First-principles data

Calculations on Sn2AlTaO6 [R-3] with rMS-RPBEl yield an E_form of -1.92 eV atom⁻¹.

Calculations on A-type yttrium oxide [P-3m1] ((0001) biaxial strain, ε_∥ = +2.4%, ε_⊥ = 0) with PET-MAD-S 1.6 (machine-learned potential) yield a strain energy of 18.51 meV per atom and an average in-plane stress (σ_xx + σ_yy)/2 (tensile > 0) of 8.613 GPa.

Calculations on orthorhombic lanthanum gallate [Pnma] (-1.5% (001) biaxial strain) with optB88-vdW yield a computed minimum direct band gap of 3.629 eV. When unstrained LaGaO3 (orthorhombic perovskite, Pnma) is measured, the band gap is 4.4 eV.

With WC, we obtain for KAlH2 [Cmcm] (remark: doubtful) a reciprocal of the direction-averaged inverse hole effective mass of 0.328 m0.

Calculations on Ba2MgIn3 [Cm] ((001) biaxial strain, ε_∥ = +1.5%, ε_⊥ = 0) with r2SCAN yield a minimum optical phonon frequency ω_min at the Γ point (imaginary modes negative) of 54.88 cm⁻¹.

With PBEsol, we obtain for AgPN2 [I-42d] a static dielectric constant κ of 11.7.

Calculations on ordered In0.75Al0.25P0.625As0.375 [Cm] with vdW-DF3-opt2 (remark: doubtful: it includes the strain energy of another functional's geometry) yield an E_form of -0.28 eV atom⁻¹.

With TASK, we obtain for MnGa2S2Se2 [P1] a net spin moment of 0.71 μB/atom.